{"compound": "Ta₁ on H-passivated diamond(111) (one H per top C atom)", "method": "r²SCAN+rVV10", "distance to the closest H atom at the energetically most favorable site [Å]": 2.40, "had at the global-minimum site (zero at the clean surface's outermost atom) [Å]": 2.40, "Bader charge at the preferred adsorption site [e]": 0.04, "absolute value of the Hirshfeld-projected spin moment on the adatom, most stable site [μB]": 2.89}